First-principles data

| formula | symmetry | system | theory | remark | result |
|---|---|---|---|---|---|
| wurtzite HgS | P63mc | -3.6% uniaxial strain along [11-20] | BLYP | - | energy difference ΔE with respect to the unstrained lattice 4.419 meV per atom; σ (uniaxial, tension positive) -1.351 GPa |
| CdZn2S2Te | P3m1 | -1% biaxial strain in the (11-20) plane | GGA-PBEsol | - | energy difference ΔE with respect to the unstrained lattice 1.683 meV per atom; mean in-plane stress σ_∥ (positive = tensile) -1.016 GPa |
| TaW3Mo2N6 | P3m1 | +1.6% biaxial strain in the (0001) plane | PET-OMat-S (machine-learned potential) | - | energy difference ΔE with respect to the unstrained lattice 8.652 meV per atom; mean in-plane stress σ_∥ (positive = tensile) 8.201 GPa |
| trigonal ordered Mg0.25Zn0.75O | P3m1 | under biaxial strain of -1.6% in the (0001) plane | PET-OMat-S (machine-learned potential) | - | energy difference ΔE with respect to the unstrained lattice 4.021 meV per atom; mean in-plane stress σ_∥ (positive = tensile) -3.359 GPa |
| Ti3Co3Ge2Si | P-6 | +2% biaxial strain in the (0001) plane | SevenNet-0 (machine-learned potential) | - | energy difference ΔE with respect to the unstrained lattice 4.463 meV per atom; mean in-plane stress σ_∥ (positive = tensile) 2.463 GPa |
| monoclinic Ti2MoPtSi4 | Pm | under biaxial strain of +2% in the (001) plane | GGA-PBEsol | - | energy difference ΔE with respect to the unstrained lattice 1.026 meV per atom; mean in-plane stress σ_∥ (positive = tensile) 0.521 GPa |
| orthorhombic ordered In0.5Al0.5P0.5As0.5 | Pmm2 | +3% [100]/[001] shear strain | PET-MAD-S 1.6 (machine-learned potential) | - | energy difference ΔE with respect to the unstrained lattice 3.283 meV per atom; shearing stress (τ) 1.427 GPa |
| cubic SnTe2 (tin ditelluride) | Fd-3m | under biaxial strain of -3% in the (001) plane | AM05 | doubtful: it includes the strain energy of another functional's geometry | energy difference ΔE with respect to the unstrained lattice 11.88 meV per atom |
| orthorhombic PdPt3Si4 | Amm2 | -1% strain applied along the [010] axis | MACE-MPA-0 (machine-learned potential) | - | energy difference ΔE with respect to the unstrained lattice 0.547 meV per atom; σ (uniaxial, tension positive) -1.223 GPa |
| chalcopyrite BeGeP2 | - | -3% strain applied along the [001] axis | SCAN | - | energy difference ΔE with respect to the unstrained lattice 6.908 meV per atom; σ (uniaxial, tension positive) -4.041 GPa |
| vacancy-ordered double perovskite Rb2SnBr6 | Fm-3m | -1.5% biaxial strain in the (110) plane | GGA-PBEsol | - | energy difference ΔE with respect to the unstrained lattice 1.335 meV per atom; mean in-plane stress σ_∥ (positive = tensile) -0.405 GPa |
| orthorhombic Fe4Co2PtNi | Amm2 | -3.6% [100] uniaxial strain, lateral dimensions fixed | EAM (force field) | doubtful: it relaxed to a cell whose proportions differ from the given one's by over 8% | energy difference ΔE with respect to the unstrained lattice 11.52 meV per atom; σ (uniaxial, tension positive) -9.147 GPa |
| rutile (titanium(IV) oxide) | - | under biaxial strain of +1.2% in the (100) plane | GGA-PBE | - | energy difference ΔE with respect to the unstrained lattice 2.948 meV per atom; mean in-plane stress σ_∥ (positive = tensile) 3.686 GPa |
| orthorhombic In2AlAsSb2 | Imm2 | +3.6% (100) biaxial strain, out-of-plane dimension fixed | PET-OMAD-S+D3(BJ) (machine-learned potential) | - | energy difference ΔE with respect to the unstrained lattice 27.06 meV per atom; mean in-plane stress σ_∥ (positive = tensile) 3.793 GPa |
| orthorhombic Al3As2Sb | Imm2 | +2% [010] uniaxial strain, lateral dimensions fixed | GGA-PBEsol | - | energy difference ΔE with respect to the unstrained lattice 3.516 meV per atom; σ (uniaxial, tension positive) 2.280 GPa |
| AlN (aluminium nitride) | - | +1.5% (0001) biaxial strain, out-of-plane dimension fixed | MEAM (force field) | - | energy difference ΔE with respect to the unstrained lattice 7.431 meV per atom; mean in-plane stress σ_∥ (positive = tensile) 7.324 GPa |
| tetragonal Au4MnO4 | I-42m | +0.75% strain applied along the [001] axis | MACE-MPA-0 (machine-learned potential) | - | energy difference ΔE with respect to the unstrained lattice 0.111 meV per atom; σ (uniaxial, tension positive) 0.291 GPa |
| rhombohedral CuAlTi2O6 | R3 | under biaxial strain of +1.2% in the (0001) plane | r²SCAN | - | energy difference ΔE with respect to the unstrained lattice 4.017 meV per atom; mean in-plane stress σ_∥ (positive = tensile) 5.432 GPa |
| LiNO3 | R-3c | +1.5% uniaxial strain along [11-20] | PET-MAD-S 1.6 (machine-learned potential) | - | energy difference ΔE with respect to the unstrained lattice 0.639 meV per atom; σ (uniaxial, tension positive) 1.361 GPa |
| SnSiTe | P4/nmm | +1.6% biaxial strain in the (001) plane | rVV10 | doubtful | energy difference ΔE with respect to the unstrained lattice 3.694 meV per atom |
| trigonal ordered GaSe0.5S0.5 | P3m1 | +2% strain applied along the [11-20] axis | PET-OMat-S+D3(BJ) (machine-learned potential) | - | energy difference ΔE with respect to the unstrained lattice 2.558 meV per atom; σ (uniaxial, tension positive) 1.760 GPa |
| La2NiZnO6 | R-3 | +3% uniaxial strain along [0001] | MACE-MPA-0 (machine-learned potential) | - | energy difference ΔE with respect to the unstrained lattice 5.624 meV per atom; σ (uniaxial, tension positive) 4.880 GPa |
| rhombohedral ordered ZnSe0.25Te0.75 | R3m | +1.5% strain applied along the [0001] axis | GGA-PBE | - | energy difference ΔE with respect to the unstrained lattice 1.400 meV per atom; σ (uniaxial, tension positive) 1.146 GPa |
| orthorhombic Ga2SiO5 | Pnma | -3% (010) biaxial strain, out-of-plane dimension fixed | GGA-PBE | - | energy difference ΔE with respect to the unstrained lattice 21.19 meV per atom; mean in-plane stress σ_∥ (positive = tensile) -9.400 GPa |